Simulation summary

Compound; Symmetry; Theory; Root mean square atomic displacement (O, ∥ c, 298 K) [Å]; Square root of the mean-square displacement (MSD) of O along an axis normal to c at 298 K [Å]
InAlTeO6; P-31c; r2SCAN meta-GGA; 0.072; 0.067